Crystal & Case & Functional & Remark & E_final − [E(isolated neutral passivated site) + E(H₂O, gas)] [eV] \\
\hline
C3≡Si• dangling bond near the SiO₂/4H-SiC(11-20) interface & 0.8 Å into the 4H-SiC from interface 1, total charge 0, reaction: Si-H + H2O → Si-OH + H2 & r²SCAN+rVV10 & one path at one site in one model; the products have a lower arrangement; not checked against measurements & 0.75 \\
threefold-coordinated Ga atom with one dangling bond and three N neighbours, near the interface between Al₂O₃ and Al₀.₂₅Ga₀.₇₅N(0001) & 0.9 Å into the Al0.25Ga0.75N from interface 1, the Ga face, (0001), of Al0.25Ga0.75N against Al2O3, total charge 0, reaction: among the atoms of Ga-F + H2O, a step that breaks Ga-F, O-Al, Al-F and O-H and forms O-H, Al-O and Al-F & r²SCAN+rVV10 & one path at one site in one model; not checked against measurements & -0.04 \\
a Ge dangling bond (backed by two Si and one Ge) near the interface of SiO2 on relaxed Si0.5Ge0.5(001) & 0.5 Å into the Si0.5Ge0.5 from interface 2, total charge 0, reaction: Ge-H + H2O → Ge-OH + H2 & RPBE & one path at one site in one model; the products have a lower arrangement; not checked against measurements & 1.41 \\